Computed values

compound, system, theory, remark, result
the reaction CHC(C)NH2* → CC(C)NH2* + H* on Co(0001), -, harmonic transition-state theory on optB88-vdW//rev-vdW-DF2, the same calculation in rev-vdW-DF2 missed its lab check on barriers, "log10 of the rate constant of the forward reaction in s⁻¹ at 200 °C 6.9; log10 of the rate constant of the forward reaction in s⁻¹ at 300 °C 8.0; log10 of the rate constant of the forward reaction in s⁻¹ at 400 °C 8.8; log10(k_rev/s⁻¹) at 300 °C, per site at unit coverages 8.6"
"WCl* + * → W* + Cl* on Si-terminated tetragonal WSi2(112), with * a surface site", -, harmonic transition-state theory on optB88-vdW//rev-vdW-DF2, the same calculation in rev-vdW-DF2 missed its lab check on barriers, "log10 of the rate constant of the forward reaction in s⁻¹ at 200 °C -2.2; log10 of the rate constant of the forward reaction in s⁻¹ at 300 °C 0.3; log10 of the rate constant of the forward reaction in s⁻¹ at 400 °C 2.1; log10(k_rev/s⁻¹) at 300 °C, per site at unit coverages 8.9"
the reaction CHCHC* → CHC* + CH* on Rh(111) precovered with 4.0 N per nm², 1.01 nm² cell, harmonic transition-state theory on r²SCAN+rVV10//rev-vdW-DF2, the same calculation in rev-vdW-DF2 missed its lab check on clean surfaces' barriers; the slab's lower magnetic state isn't used, "log10 of the rate constant of the forward reaction in s⁻¹ at 200 °C 0.5; log10 of the rate constant of the forward reaction in s⁻¹ at 300 °C 2.8; log10 of the rate constant of the forward reaction in s⁻¹ at 400 °C 4.4; log10(k_rev/s⁻¹) at 300 °C, per site at unit coverages 3.5"
the reaction H2* → 2 H* on Mo(110) precovered with 10.7 O per nm², 1.12 nm² cell, harmonic transition-state theory on RPBE//rev-vdW-DF2, the layer has a lower arrangement that the search missed, "log10 of the rate constant of the forward reaction in s⁻¹ at 200 °C 11.7; log10 of the rate constant of the forward reaction in s⁻¹ at 300 °C 11.9; log10 of the rate constant of the forward reaction in s⁻¹ at 400 °C 12.0; log10 of the reactive sticking coefficient at 300 °C, neglecting site blocking by the layer -3.5"
reaction RuCl(CO)* → Ru(CO)* + Cl* on Ru/Si-terminated CsCl-type RuSi(110), -, harmonic transition-state theory on r²SCAN+rVV10//rev-vdW-DF2, the same calculation in rev-vdW-DF2 missed its lab check on barriers, "log10 of the rate constant of the forward reaction in s⁻¹ at 200 °C 2.2; log10 of the rate constant of the forward reaction in s⁻¹ at 300 °C 4.1; log10 of the rate constant of the forward reaction in s⁻¹ at 400 °C 5.4; log10(k_rev/s⁻¹) at 300 °C, per site at unit coverages 11.5"
the reaction AlBr* + H* → Al* + HBr* on Al-terminated γ-TiAl(110), -, harmonic transition-state theory on rev-vdW-DF2, "this method missed its lab check on barriers; only an estimate, as no saddle converged", "log10 k_fwd (s⁻¹ per site, unit coverages) at 200 °C -12.9; log10 k_fwd (s⁻¹ per site, unit coverages) at 300 °C -8.3; log10 k_fwd (s⁻¹ per site, unit coverages) at 400 °C -5.0; log10(k_rev/s⁻¹) at 300 °C, per site at unit coverages 12.3"
SiI3OC(CH3)(CHC(CH3)(O))* → SiI2OC(CH3)(CHC(CH3)(O))* + I* on the Si-terminated IrSi(011) surface (b < a < c), -, harmonic transition-state theory on r²SCAN+rVV10//rev-vdW-DF2, "the same calculation in rev-vdW-DF2 missed its lab check on barriers; a lower, chelated state may have been missed; the barrier may be too low, as DFT didn't follow the whole path", log10 of the rate constant of the forward reaction in s⁻¹ at 200 °C 7.6; log10 of the rate constant of the forward reaction in s⁻¹ at 300 °C 8.6; log10 of the rate constant of the forward reaction in s⁻¹ at 400 °C 9.3
dissociation of adsorbed HI into adsorbed H and I on the Ni-terminated δ-Ni2Si(100) surface (lattice parameters b < a < c), -, harmonic transition-state theory on optB88-vdW//rev-vdW-DF2, the same calculation in rev-vdW-DF2 missed its lab check on barriers; the saddle is mainly another motion than the bond's breaking, "log10 of the rate constant of the forward reaction in s⁻¹ at 200 °C 11.9; log10 of the rate constant of the forward reaction in s⁻¹ at 300 °C 12.0; log10 of the rate constant of the forward reaction in s⁻¹ at 400 °C 12.0; log10(k_rev/s⁻¹) at 300 °C, per site at unit coverages 0.2; reactive sticking coefficient at 300 °C (log10) 0.0"
CH3CHCHC(ads) → CH2CHCHC(ads) + H(ads) on the W(110) surface, -, harmonic transition-state theory on rev-vdW-DF2, this method missed its lab check on barriers, "log10 of the rate constant of the forward reaction in s⁻¹ at 200 °C 9.0; log10 of the rate constant of the forward reaction in s⁻¹ at 300 °C 9.7; log10 of the rate constant of the forward reaction in s⁻¹ at 400 °C 10.1; log10(k_rev/s⁻¹) at 300 °C, per site at unit coverages 3.1"
reaction Ni(CH2CHCH2)(Cp)* → Ni(CH2CHCH2)* + (Cp)* on Al/Ni-terminated NiAl(110) precovered with 2.1 CH2CHCH2 per nm², surface cell area 0.94 nm², harmonic transition-state theory on rev-vdW-DF2, "this method missed its lab check on clean surfaces' barriers; a lower path may have been missed; DFT didn't follow the whole path; may be too fast, as any rise to the separated fragments isn't counted", "log10 of the rate constant of the forward reaction in s⁻¹ at 200 °C 2.4; log10 of the rate constant of the forward reaction in s⁻¹ at 300 °C 4.4; log10 of the rate constant of the forward reaction in s⁻¹ at 400 °C 5.8; log10 of the reactive sticking coefficient at 300 °C, neglecting site blocking by the layer -7.1"
the reaction (EtCp)* + O* → cyclo[C(CH2CH3)CCHCHCH]* + OH* on Ru(10-15), -, harmonic transition-state theory on r²SCAN+rVV10//rev-vdW-DF2, the same calculation in rev-vdW-DF2 missed its lab check on barriers, "log10 k_fwd (s⁻¹ per site, unit coverages) at 200 °C -2.6; log10 k_fwd (s⁻¹ per site, unit coverages) at 300 °C 0.1; log10 k_fwd (s⁻¹ per site, unit coverages) at 400 °C 2.1; log10(k_rev/s⁻¹) at 300 °C, per site at unit coverages -0.5"
elementary step *BN → *B + *N on the Al-terminated (110) surface of Al3Ti, -, harmonic transition-state theory on optB88-vdW//rev-vdW-DF2, the same calculation in rev-vdW-DF2 missed its lab check on barriers, log10 of the rate constant of the forward reaction in s⁻¹ at 200 °C 0.7; log10 of the rate constant of the forward reaction in s⁻¹ at 300 °C 2.8; log10 of the rate constant of the forward reaction in s⁻¹ at 400 °C 4.2
the reaction CCHCH(C)O* → CCHCHC* + O* on Ir(211), -, harmonic transition-state theory on rev-vdW-DF2, this method missed its lab check on barriers, "log10 of the rate constant of the forward reaction in s⁻¹ at 200 °C 9.0; log10 of the rate constant of the forward reaction in s⁻¹ at 300 °C 9.8; log10 of the rate constant of the forward reaction in s⁻¹ at 400 °C 10.4; log10(k_rev/s⁻¹) at 300 °C, per site at unit coverages -0.2"
dissociation of adsorbed Ti(NH3)Cl4 into adsorbed Ti(NH2)Cl4 and H on the N/Ti-terminated TiN(100) surface, -, harmonic transition-state theory on RPBE//rev-vdW-DF2, a much lower path may exist, "log10 of the rate constant of the forward reaction in s⁻¹ at 200 °C -5.6; log10 of the rate constant of the forward reaction in s⁻¹ at 300 °C -2.5; log10 of the rate constant of the forward reaction in s⁻¹ at 400 °C -0.4; log10(k_rev/s⁻¹) at 300 °C, per site at unit coverages 4.3"
step in which adsorbed AlH(CH3)2 and adsorbed CoCl2 react to give adsorbed AlH(CH3)2Cl and adsorbed CoCl on Al/Co-terminated CoAl(110), -, harmonic transition-state theory on rev-vdW-DF2, "this method missed its lab check on barriers; the program warned about an electronic state; close to its periodic image, so may depend on the cell's size; only an estimate, as no saddle converged; further bonds break past the saddle", "log10 k_fwd (s⁻¹ per site, unit coverages) at 200 °C 9.7; log10 k_fwd (s⁻¹ per site, unit coverages) at 300 °C 10.0; log10 k_fwd (s⁻¹ per site, unit coverages) at 400 °C 10.3; log10(k_rev/s⁻¹) at 300 °C, per site at unit coverages 9.9"
reaction Mo(NH2)Cp2* → MoCp2* + NH2* on Mo/N-terminated β-Mo2N(001), -, harmonic transition-state theory on RPBE//rev-vdW-DF2, -, "log10 of the rate constant of the forward reaction in s⁻¹ at 200 °C 7.9; log10 of the rate constant of the forward reaction in s⁻¹ at 300 °C 8.8; log10 of the rate constant of the forward reaction in s⁻¹ at 400 °C 9.5; log10(k_rev/s⁻¹) at 300 °C, per site at unit coverages 5.7"
elementary step CHCHC(O)CHCCHC* + * → CCHCCHCO* + C2H2* on Ni(111), -, harmonic transition-state theory on RPBE//rev-vdW-DF2, -, "log10 of the rate constant of the forward reaction in s⁻¹ at 200 °C 6.9; log10 of the rate constant of the forward reaction in s⁻¹ at 300 °C 8.0; log10 of the rate constant of the forward reaction in s⁻¹ at 400 °C 8.8; log10(k_rev/s⁻¹) at 300 °C, per site at unit coverages 3.3"
dissociation of adsorbed CH3NCH into adsorbed CH3NC and H on the Al/Rh-terminated RhAl(110) surface, -, harmonic transition-state theory on optB88-vdW//rev-vdW-DF2, the same calculation in rev-vdW-DF2 missed its lab check on barriers; a much lower path may exist, "log10 of the rate constant of the forward reaction in s⁻¹ at 200 °C 3.4; log10 of the rate constant of the forward reaction in s⁻¹ at 300 °C 5.3; log10 of the rate constant of the forward reaction in s⁻¹ at 400 °C 6.7; log10(k_rev/s⁻¹) at 300 °C, per site at unit coverages 2.3"
the reaction AlCl2* + CuCl* → AlCl3* + Cu* on Al-terminated θ-CuAl2(001), -, harmonic transition-state theory on RPBE//rev-vdW-DF2, -, "log10 k_fwd (s⁻¹ per site, unit coverages) at 200 °C 7.8; log10 k_fwd (s⁻¹ per site, unit coverages) at 300 °C 8.7; log10 k_fwd (s⁻¹ per site, unit coverages) at 400 °C 9.3"
reaction NiCp(NO)* → Ni(Cp)* + NO* on Ni/Si-terminated NiSi(111), -, harmonic transition-state theory on optB88-vdW//rev-vdW-DF2, the same calculation in rev-vdW-DF2 missed its lab check on barriers, "log10 of the rate constant of the forward reaction in s⁻¹ at 200 °C 9.8; log10 of the rate constant of the forward reaction in s⁻¹ at 300 °C 10.3; log10 of the rate constant of the forward reaction in s⁻¹ at 400 °C 10.7; log10(k_rev/s⁻¹) at 300 °C, per site at unit coverages 2.3; reactive sticking coefficient at 300 °C (log10) 0.0"
reaction Co(iPr-amd)* → Co(CH3CH(CH3)NC(CH2)NCH(CH3)CH3)* + H* on Si-terminated CoSi2(111), "iPr-amd: N,N'-diisopropylacetamidinate", harmonic transition-state theory on optB88-vdW//rev-vdW-DF2, the same calculation in rev-vdW-DF2 missed its lab check on barriers, "log10 of the rate constant of the forward reaction in s⁻¹ at 200 °C -3.6; log10 of the rate constant of the forward reaction in s⁻¹ at 300 °C -0.7; log10 of the rate constant of the forward reaction in s⁻¹ at 400 °C 1.3; log10(k_rev/s⁻¹) at 300 °C, per site at unit coverages 6.3"
SiCl2OH* → SiClOH* + Cl* on the Mo/Si-terminated (110) surface of tetragonal MoSi2, -, harmonic transition-state theory on optB88-vdW//rev-vdW-DF2, the same calculation in rev-vdW-DF2 missed its lab check on barriers; the saddle is mainly another motion than the bond's breaking, "log10 of the rate constant of the forward reaction in s⁻¹ at 200 °C 11.9; log10 of the rate constant of the forward reaction in s⁻¹ at 300 °C 12.0; log10 of the rate constant of the forward reaction in s⁻¹ at 400 °C 12.1; log10(k_rev/s⁻¹) at 300 °C, per site at unit coverages 10.6"
reaction Cu(iPr-amd)* + H* → Cu* + HiPr-amd* on Cu(111), "HiPr-amd: N,N'-diisopropylacetamidine, iPr-amd: N,N'-diisopropylacetamidinate", harmonic transition-state theory on optB88-vdW//rev-vdW-DF2, "the same calculation in rev-vdW-DF2 missed its lab check on barriers; the saddle is only one stage's, and another may be higher; DFT didn't follow the whole path", "log10 k_fwd (s⁻¹ per site, unit coverages) at 200 °C 4.9; log10 k_fwd (s⁻¹ per site, unit coverages) at 300 °C 6.3; log10 k_fwd (s⁻¹ per site, unit coverages) at 400 °C 7.3; log10(k_rev/s⁻¹) at 300 °C, per site at unit coverages 6.5"